Ta₄Mo₃Ir (Pmmm), neutral tantalum vacancy (VTa) (next to 2 Ir and 6 Mo), simulation box of 32 atoms by SG4 → near-Fermi-level density of states (DOS, window half-width ≈ 0.4 eV) 0.675 states/eV per atom